Calculated properties

| crystal | method | result |
|---|---|---|
| gas-phase reaction Al(C2H5)2Br → AlH(C2H5)Br + C2H4 | PBE0-D3(BJ) | size of the transition state's single imaginary frequency 639 1/cm; C-H bond length in the transition state (breaking bond) 1.749 Å; Al-C bond length in the transition state (breaking bond) 2.124 Å; Al-H separation at the saddle point for the nascent bond 1.66 Å |
| gas-phase reaction SnMe(NMe2)3 + H2O → SnMe(NMe2)2(OH) + HNMe2 | PBE0-D3(BJ) | size of the imaginary frequency along the reaction coordinate at the transition state 968 1/cm; breaking O-H bond length in the transition state 1.222 Å; breaking Sn-N bond length in the transition state 2.169 Å; interatomic distance between nitrogen and hydrogen in the transition state, for the bond that forms 1.264 Å; interatomic distance between tin and oxygen in the transition state, for the bond that forms 2.395 Å |